Simulation summary

When antimony diffusion along the Σ5 (210)[001] symmetric tilt grain boundary in fcc iridium is calculated with DFT-r2SCAN (remark: this method missed its lab check), the energy barrier for migration along [001] of the pair formed by Sb on an Ir site and an Ir vacancy is 2.30 eV, the energy barrier for migration along [1-20] of the pair formed by Sb on an Ir site and an Ir vacancy is 2.65 eV, the antimony interstitial or interstitialcy migration barrier in the [001] direction is 1.20 eV and the antimony interstitial or interstitialcy migration barrier in the [1-20] direction is 2.06 eV.